First-principles data

| compound | symmetry | case | method | lowest optical phonon at the zone centre (negative if imaginary) [cm⁻¹] |
|---|---|---|---|---|
| In2GaAl3P6 | P31m | - | SevenNet-l3i5 (machine-learned potential) | 88.40 |
| SrRhNi | Imma | - | PET-OMat-S (machine-learned potential) | 77.91 |
| TaV2SiC4 | P3m1 | -1% biaxial strain in the (10-10) plane | PET-OMat-S (machine-learned potential) | 61.96 |
| HfMo4 | R-3m | - | HSE06 | 167.8 |
| LaCuTe | P-6m2 | - | HSE06 | -62.98 |
| Y2AlSi2 | Immm | (001) plane strained biaxially by +1% | HSE06 | 134.8 |
| Pt3TeSSe4 | P3m1 | +2% biaxial strain in the (0001) plane, other dimensions held | rVV10 | 24.79 |
| In2Ga3P3Bi2 | R3m | - | PET-MAD-S 1.6 (machine-learned potential) | 24.37 |
| dinickel boride | I4/mcm | -1.2% axial strain in the [001] direction | r²SCAN | 163.5 |
| ScAgCuIn | F-43m | (001) plane strained biaxially by -2% | PBEsol | 106.6 |
| gallium trichloride | R-3 | external pressure of 3 GPa | rVV10 | 84.00 |
| ZrPtO4 | I41md | - | HSEsol | 100.6 |